BiTl₂FeO₆ (P1), spiral order, spins rotating in 120° steps / r²SCAN / calculated band gap 1.1 eV
MnNi₂ (C2/m), uniaxial strain ∥ [010]: +2.25% / MEAM (force field) / volume 12 Å3/atom
Mg₃Cu₂Zn₂P₄ (P3̄m1), under uniaxial strain of -2.4% in the [112̄0] direction, other dimensions fixed / HSE06 / N(E) within ~0.4 eV of EF 0.033 states/eV per atom
Ti₂C (P3̄m1) / MS1 (remark: doubtful: it includes the strain energy of another functional's geometry) / enthalpy of formation -0.6 eV per atom
ZrTi₂PdNi₃P₄ (Pm), +3% biaxial strain in (001), no Poisson relaxation / r²SCAN / average distance from each atom to its closest neighbor 2.374 Å / shortest Zr–neighbor distance in the first coordination shell 2.658 Å / longest Zr bond length in the first coordination shell 2.973 Å
SrAuO2 (P4/mmm) / PBEsol / N(E) within ~0.2 eV of EF 0.118 states/eV per atom / Hill-averaged shear modulus GH 47.39 GPa / polycrystalline Young's modulus (Hill) 124.6 GPa / single-crystal elastic constant C11 288.0 GPa / single-crystal elastic constant C12 153.4 GPa / single-crystal elastic constant C13 32.55 GPa
Ta₂Ni₅Pd₅ (Pmmm), uniaxial strain ∥ [010]: -3% / PET-OMat-S (machine-learned potential) / volume 14 Å3/atom
C₁₀H₂CuF₁₂O₄ (P1̄), at 4 GPa / r2SCAN+D3(BJ)-ATM / largest single-site spin moment (m_max) 0.660 μB